First-principles data

a collision-limit estimate on PBE0-D3(BJ) gives the gas-phase reaction InCl2(OMe) → InCl(OMe) + Cl (remark: not checked against measurements) a log10 of an upper bound on the high-pressure rate constant in s⁻¹ at 200 °C of -22.3, a log10 of an upper bound on the high-pressure rate constant in s⁻¹ at 300 °C of -15.5 and a log10 of an upper bound on the high-pressure rate constant in s⁻¹ at 400 °C of -10.7. ωB97M(2)//PBE0-D3(BJ) predicts that the gas-phase reaction Y(iPr)3 → YH(iPr)2 + propene (remark: not checked against measurements; the saddle lies below the separated products) has an enthalpy of activation at 298 K (one step) of 59.2 kJ mol⁻¹. r²SCAN+rVV10 gives the reaction C4H12NSi* + H2 → C4H13NSi + H* at a full inhibitor layer of bis(dimethylamino)dimethylsilane (bound by SiMe2(NMe2)2 + H* → SiC4H12N* + C2H7N; 0.7 per nm²) on SiOCH, modeled as methylated amorphous SiO2 with 2.8 Si-CH3 and 1.4 OH per nm² (1.45 nm² supercell) (remark: this method missed its lab check on layers' densities and losses; one patch of a glass that a learned potential made; the slab may have a lower form) an activation energy Ea referenced to the adsorbed state of 2.55 eV, a ΔE‡ relative to the separated reactants of 2.50 eV, a reaction energy to the adsorbed products, relative to the separated reactants of 1.07 eV, a ΔE_rxn (separated reactants → separated products) of 1.63 eV and an E_des of the gaseous product of 0.56 eV. DFT-r2SCAN predicts that Ta (tantalum) [Im-3m] (stretched along [100] with all other stress components relaxed to a constant 4 GPa hydrostatic pressure, stress and strain in excess of their hydrostatic values) has a smallest Christoffel matrix eigenvalue ρv² over all directions at 15% tensile strain of 13.8 GPa. rev-vdW-DF2 on r²SCAN+rVV10 geometries gives the reaction Si-C + H2 → Si-H + H-C of one molecule with one Si-C bond in hybrid organosilica glass (SiCOH) with CH2 substituted for one in four bridging oxygens (simulation cell Si32C16O48H32) (on average for 3 bonds taken as representative) (remark: the same calculation in r2SCAN+rVV10 missed its lab check on reaction energies; the glass is a bond-switching model) a ΔE_rxn (vs. free molecule + empty glass, negative = favourable) of 0.55 eV. r²SCAN ΔSCF on r²SCAN+rVV10 geometries gives a C atom (in CH3; bonded to 3 H, and to 3 Mo of the surface) of reacted GaMe3 (split into C2H6Ga (on O) and CH3 (on Mo)) on Mo(110) surface with a 1/2 ML (2×1) oxygen overlayer in threefold sites (adsorbate coverage of 0.89 per nm²) (remark: not checked against measurements; other products may be lower) an EB(C 1s) + Φ(adsorbate-free surface) − EB(C 1s, C bonded to 3 H and Ga in gas-phase GaMe3) of -0.72 eV, an initial-state part of the C 1s shift (relative to C bonded to 3 H and Ga in gaseous GaMe3, after adding the adsorbate-free surface's work function) of 2.13 eV and a final-state (screening) part of the C 1s shift (relative to C bonded to 3 H and Ga in gaseous GaMe3, after adding the adsorbate-free surface's work function) of -2.85 eV. ωB97M-V//ωB97X-D3(BJ) gives the gas-phase dissociative electron attachment e⁻ + IrOCl3 → IrOCl2 + Cl⁻ (remark: not checked against measurements) a thermodynamic threshold energy at 0 K of -1.58 eV. B3LYP-D4/C-PCM with no outer waters gives Fe(C3H3NS)(H2O)5³⁺ (aq) (octahedral, sextet, ligand bound by 1 ring N; ligand, in any protonation state: thiazole) a r(O–H) for the most positive H of 0.974 Å, a zero-point energy of 474.5 kJ mol⁻¹ and a CN(Fe) of 6. harmonic transition-state theory on optB88-vdW//rev-vdW-DF2 gives the reaction Ir(EtCp)(cod)* → Ir(cod)* + (EtCp)* on Ir(111) precovered with 5.0 O per nm² (1.61 nm² cell, cod: 1,5-cyclooctadiene) (remark: the same calculation in rev-vdW-DF2 missed its lab check on clean surfaces' barriers; any barrier to entering the layer is left out; the saddle is mainly another motion than the bond's breaking; may be too fast, as any rise to the separated fragments isn't counted) a log10 of the reactive sticking probability at 300 °C, assuming no blocking by the layer of 0.0. RPBE//rev-vdW-DF2 gives Al(C2H5)Cl adspecies on the Al termination of CuAl2(001) (theta phase) (remark: the same calculation in rev-vdW-DF2 missed its lab check) a formation energy referenced to solid Al and gas-phase CH4, HCl and H2 of 0.01 eV. transition-state theory on r²SCAN+rVV10 gives the reaction P=O + HF → P(F)-OH of one molecule with one P=O bond in phosphosilicate glass (PSG) with P:Si = 1:8 (Si32P4O74 model) (at one 1.45 Å P=O bond of the attacked PO4 unit, selected for low transition-state energy, the doubly bonded O bound to 1 P) (remark: not checked against measurements; the glass is a bond-switching model; other bonds change too; the highest of 2 saddles; rough, as the saddle's unstable mode wasn't resolved; no tunnelling or back reaction) a lg A at 900 °C (prefactor A in s⁻¹, incl. ZPVE contribution) of 12.5. r²SCAN+rVV10 gives Pca2₁ HfO2 with 12.5% Gd on cation sites, compensated by vacancies on 3.12% of O sites (fully relaxed, single Hf28Gd4O62 SQS) a mass density ρ of 10.083 g/cm³ and an effective frequency of the polar phonons of 289 cm⁻¹. DFT-r2SCAN gives an In atom (with a share of the trapped electrons; neighbours O at 2.09, 2.12 and 2.19 Å; nearest metal Zn at 2.65 Å; 1.49 Å from the defect) at an O vacancy (charge 0; the missing O was bonded to 1 In and 3 Zn; nearest metals In at 1.5 Å, Zn at 2.0 Å, Zn at 2.1 Å, Zn at 2.2 Å and Ga at 3.9 Å) in amorphous-phase InGaZnO4 (remark: a learned potential made the glass) a s-electron gain inside the atomic sphere vs. the same atom with no defect of 0.16. ωB97X-D3(BJ) gives gaseous SnMe3Et⁺ (doublet, cation of: ethyltrimethyltin) a Sn partial atomic charge (Hirshfeld) of 0.66 e, a charge per CH3 ligand (Hirshfeld) of 0.00 e, a Hirshfeld fragment charge of C2H5 of 0.34 e, a Hirshfeld atomic spin population of tin of 0.17, an unpaired spin population on each methyl ligand from Hirshfeld analysis of 0.03 and a Hirshfeld-integrated spin density on the ethyl moiety of 0.74. ωB97M(2)//PBE0-D3(BJ) gives the gas-phase reaction ScBr3 + H2O → ScBr2(OH) + HBr (remark: not checked against measurements; the saddle lies below the separated products; the reactants first form a complex; the barrier from the reactants' complex may be much higher) an enthalpy of activation, ΔH‡, at T = 298 K for a single step, with separated reactants as the zero of enthalpy of -25.7 kJ mol⁻¹. scalar-relativistic LDA predicts that a neutral Kr atom interacting with a neutral Hg atom in vacuum (lowest state found, classical two-body scattering using the repulsive portion of V(R), COM collision energy) (remark: not checked against measurements) has a σm at 100 eV of 5.27 Å², a σm at 300 eV of 3.37 Å², a σm at 1000 eV of 1.93 Å² and a σm at 3000 eV of 1.06 Å².